| Crystal | System | Functional | Remark | Result |
|---|---|---|---|---|
| interfacial Mg at coincident Cu(111)/W(110) | one solute per 1.11 nm² of interface, lattice-matched at 10:8 surface cells with a 5.3° twist, mismatch strain of -0.3% and -2.3% taken up by W | r2SCAN | not checked against measurements; an idealized interface, with no sites tried inside the W; the conductor would break within itself first | surface segregation energy of the solute at the W fracture surface relative to a substitutional site in bulk Cu (negative = favorable) -0.55 eV |
| interfacial Mg at coincident Cu(111)/w-AlN(0001) (Al-terminated) | one solute per 0.72 nm² of interface, lattice-matched at 13:9 surface cells with a 13.9° twist, mismatch strain of -2.2% and -2.2% taken up by AlN | r2SCAN | not checked against measurements; an idealized interface, with no sites tried inside the AlN; the conductor would break within itself first | ΔE_seg^s, bulk Cu substitutional site → Cu fracture surface (negative if segregation is favored) -0.59 eV |